Calculated properties

An O atom (bonded to 2 Ga and 1 Zn; 2.70 Å from the defect) at interstitial H (charge -1; as a hydroxyl; nearest metals Ga at 2.4 Å, In at 2.6 Å, Ga at 2.7 Å, Ga at 2.9 Å and Zn at 3.1 Å) in amorphous InGaZnO4 (cooled at 3 K/ps) was studied in r²SCAN (remark: such values missed their lab check; a learned potential made the glass; metals trap two of the electrons, and in HSE06 such forms are almost never as stable as charge +1), where its ¹⁷O NMR quadrupolar coupling parameter C_Q equals -5.43 MHz and its quadrupole asymmetry parameter η equals 0.25.